Computed values

According to DFT (r2SCAN), Pa₃Tc₂RhSn₃ in #12 has a net magnetic moment μ of 0.00 μ_B/atom.

At the hybrid DFT (HSE06) level, zinc-blende Ge₀.₅Si₀.₅ shows a net magnetic moment μ of 0.00 μ_B/atom.